{"formula": "GaAl3SbPAs2", "sg": "Amm2", "xc": "SCAN", "remark": "doubtful: the cell isn't fully relaxed", "formation enthalpy [eV per atom]": -0.5}
{"formula": "Ga1 H1 O3 S1", "sg": "P1̄, triclinic", "xc": "r²SCAN", "formation enthalpy [eV per atom]": -1.2}